Calculations on PdPtBi2O8 (palladium platinum bismuth oxide) [P2/m] (+1% (100) biaxial strain) with PBEsol yield a lattice parameter a of 4.697 Å, a cell length b of 6.736 Å, a cell parameter along the c axis of 4.892 Å, a density of 9.093 g cm⁻³, a nearest-neighbor distance averaged over all atoms of 2.030 Å and a smallest first-neighbour distance of oxygen of 1.965 Å.